Computed values

B2 MnNi by DFT (r2SCAN) => total magnetic moment per cell 76.31 μ_B, largest local spin magnetic moment μ_spin 3.855 μ_B
AlGa2Sb3 in Cm, V_Sb× center (next to 2 Al and 2 Ga), 36-atom supercell, referenced to the pure elements by MS1 (remark: doubtful: it includes the strain energy of another functional's geometry) => defect formation enthalpy ΔHf 3.20 eV
wolframite-type magnesium tungstate in P2/c, Y_W center, 1 out of 8 by vdW-DF-cx (remark: doubtful: it includes the strain energy of another functional's geometry) => substitutional energy 4.14 eV
Ga4In4SSe7 in P1, Se_i× center, 32-atom supercell, referenced to the pure elements by optB88-vdW (remark: doubtful: it includes the strain energy of another functional's geometry) => defect formation enthalpy ΔHf 0.62 eV
SnZn2Ag2 in P4/mbm by DFT (PBEsol) => unit cell dimension a 7.894 Å, c lattice constant 2.841 Å, density ρ 8.726 g/cm³, average nearest-neighbor distance 2.688 Å, closest atom–atom distance 2.602 Å
ReWS3Se, nanosheet by DFT (r2SCAN) (remark: doubtful) => work function 4.62 eV
LaBaNO in R3m by hybrid DFT (HSE06) => calculated E_gap 1.93 eV
Hf2PdSi2 in C2/m by DFT (r2SCAN) => formation enthalpy -0.89 eV atom⁻¹
AlIn2Zr3 in P4/mmm, Zn_Al center, 1 out of 4 by r²SCAN+SOC => D(E) averaged from about 0.4 eV below to about 0.4 eV above EF 0.630 states/eV per atom
Hg6BeTe7 in R3, Zn_Hg center (site 1 of 2), 1 out of 12 by hybrid DFT (HSE06) (remark: doubtful: it includes the strain energy of another functional's geometry) => substitutional energy -0.63 eV
BiIrTh in F-43m, (110) face, 9.6 Å thick layer by HISS => calculated smallest direct gap 0.522 eV
Al6PAs5 in Cm, (010) face, 6.0 Å thick layer by DFT-LDA => ionisation energy 5.62 eV